Simulation summary

At the ωB97X-D3(BJ) level, gaseous Ir(hfac)(C2H4)⁻ (doublet, anion of: (ethylene)(hexafluoroacetylacetonato)iridium) shows a shortest center-to-ligand Ir-O distance of 2.095 Å, a center-to-ligand d_max(Ir–O) of 2.137 Å, a shortest center-to-ligand Ir-C distance of 2.032 Å, a center-to-ligand d_max(Ir–C) of 2.042 Å, a smallest C2H4-Ir-O angle of 117 degrees and a largest C2H4-Ir-O angle of 155 degrees.